{"compound": "Al2MoW", "space_group": "Cmmm, no. 65", "method": "r2SCAN", "density of states within about 0.2 eV of the Fermi level [states/eV per atom]": 0.557, "mean Fermi velocity [10⁵ m/s]": 7.099, "Drude plasma energy (mean over directions) [eV]": 7.535, "resistivity times mean free path, ρλ (mean over directions) [10⁻¹⁶ Ω m²]": 7.107}
{"compound": "TeS2", "space_group": "R-3m", "method": "LDA", "remark": "without LO-TO splitting", "top optical phonon [cm-1]": 291}
{"compound": "Ag3Cd2", "space_group": "Immm, no. 71", "system": "uniaxially strained by -4.5% along [001]", "method": "r2SCAN", "lattice constant a [Å]": 2.955, "lattice constant b [Å]": 4.300, "lattice constant c [Å]": 14.31, "density [g/cm³]": 10.02, "mean distance to the nearest neighbour [Å]": 2.832, "shortest distance from Cd to its first shell of neighbours [Å]": 2.827}
{"compound": "AsGaIn2Sb2", "space_group": "P-4m2, no. 115", "system": "pressure: 2 GPa", "method": "r2SCAN", "remark": "without LO-TO splitting", "top optical phonon [cm-1]": 228}
{"compound": "CdZn3Se2Te2", "space_group": "R3m", "system": "+1.5% uniaxial strain along [11-20]", "method": "Stillinger-Weber (force field)", "lowest optical phonon at the zone centre (negative if imaginary) [cm⁻¹]": 44.13}
{"compound": "SeSr4Te3", "space_group": "Cmmm, no. 65", "method": "mBEEF", "energy of formation [eV/atom]": -2.0}
{"compound": "In2MgS2SeTe", "space_group": "P1, no. 1", "method": "TASK", "mean electron mass [m_e]": 0.33}
{"compound": "AlCNb2", "space_group": "R-3m, no. 166", "system": "(0001) in-plane biaxial strain of +3%, no out-of-plane cell relaxation", "method": "r2SCAN", "mean distance to the nearest neighbour [Å]": 2.397, "shortest distance from Nb to its first shell of neighbours [Å]": 2.204, "longest distance from Nb to its first shell of neighbours [Å]": 2.204}
{"compound": "TaZr2", "space_group": "Cmmm", "method": "HSE06", "density of states within about 0.2 eV of the Fermi level [states/eV per atom]": 1.469}
{"compound": "Al2CoFe", "space_group": "Fm-3m, no. 225", "method": "r2SCAN", "lattice constant a [Å]": 5.661, "density [g/cm³]": 6.176, "mean distance to the nearest neighbour [Å]": 2.451, "shortest distance from Fe to its first shell of neighbours [Å]": 2.451, "longest distance from Fe to its first shell of neighbours [Å]": 2.451}
{"compound": "β-Y2Si2O7", "space_group": "C2/m", "system": "+1% biaxial strain in the (001) plane", "method": "HISS", "computed smallest direct gap [eV]": 7.376}
{"compound": "EuLa3Po4", "space_group": "Pm-3m, no. 221", "method": "PBEsol", "energy of formation [eV/atom]": -1.3}